Calculated properties

| Crystal | Theory | Density [g/cm³] | Energy above competing phases [meV/atom] | Cohesive energy [eV/atom] |
|---|---|---|---|---|
| CsGaS2-mC16 | DFT (r2SCAN) | 3.51 | 12 | 3.61 |